{"compound": "RuAl2", "space_group": "I4/mmm", "system": "-1.5% uniaxial strain along [100]", "method": "DFT (PBEsol)", "energy relative to the unstrained structure [meV per atom]": 2.488, "uniaxial stress (tension positive) [GPa]": -3.839}
{"compound": "AuInLi6S4", "space_group": "R-3, no. 148", "method": "DFT (PBE)", "calculated direct gap Eg,dir [eV]": 1.456}
{"compound": "Sc2Te3", "space_group": "C2/c, no. 15", "system": "+3% biaxial strain in the (001) plane, other dimensions held", "method": "DFT (PBE)", "calculated band gap [eV]": 0.0}
{"compound": "Mn2SbNbO7", "space_group": "Ima2, no. 46", "method": "PBE+U", "unit-cell edge length a [Å]": 10.62, "cell parameter along the b axis [Å]": 7.300, "c [Å]": 7.458}
{"compound": "MoWSi4", "space_group": "Cmme, no. 67", "system": "+2% biaxial strain in the (010) plane", "method": "CHGNet 0.3.0 (machine-learned potential)", "atomic volume [Å³ per atom]": 14}
{"compound": "GaInPAs", "space_group": "Pmm2, no. 25", "method": "PET-OMat-S (machine-learned potential)", "Debye characteristic temperature from elastic data [K]": 298.7}
{"compound": "CuCaP", "space_group": "P63/mmc, no. 194", "system": "-1.5% biaxial strain in the (0001) plane", "method": "r2SCAN meta-GGA", "remark": "doubtful", "DOS within ~0.2 eV of EF [states/eV per atom]": 0.096}
{"compound": "AlBN2", "space_group": "R3m, no. 160", "method": "PBE0@PBE", "calculated band gap [eV]": 5.1}
{"compound": "YSc4BN6", "space_group": "P3m1, no. 156", "method": "MACE-MPA-0 (machine-learned potential)", "ΔHf [eV per atom]": -1.3}
{"compound": "Tm4Fe3Sb8", "space_group": "I222", "method": "DFT (PBE)", "unit-cell edge length a [Å]": 6.144, "cell parameter along the b axis [Å]": 6.160, "c [Å]": 18.53}
{"compound": "ZrTiVN3", "space_group": "P-3m1", "system": "P-3m1 order with 0% unlike pairs", "method": "PET-OMAD-S (machine-learned potential)", "energy relative to the ordered P3m1 structure [meV per atom]": -1.575}
{"compound": "Mg2HgSeTe2", "space_group": "Imm2, no. 44", "method": "DFT (PBEsol)", "ΔHf [eV per atom]": -0.7}
{"compound": "IrMo", "space_group": "R-3m, no. 166", "system": "+4.5% biaxial strain in the (0001) plane", "method": "DFT (PBEsol)", "strain perpendicular to the (0001) plane [%]": -2.354}
{"compound": "GaAl3O6", "space_group": "R-3", "system": "+2% uniaxial strain along [11-20], other dimensions held", "method": "DFT (PBE)", "effective mass of electrons [m_0]": 0.35}
{"compound": "HgBaAsF", "space_group": "P4/nmm, no. 129", "method": "DFT (PBEsol)", "ΔHf [eV per atom]": -1.7}
{"compound": "Cd2Mg2P2BrCl", "space_group": "C2, no. 5", "system": "+1% uniaxial strain along [010]", "method": "DFT (PBE)", "atomic volume [Å³ per atom]": 29}